Simulation summary

- PtRhCs4F12 [P-3m1, no. 164]: PBE bulk modulus 15 GPa
- Al2Ga3InN6 [Cm, no. 8], +2% (001) biaxial strain, out-of-plane dimension fixed: mBJ average electron effective mass 0.25 m0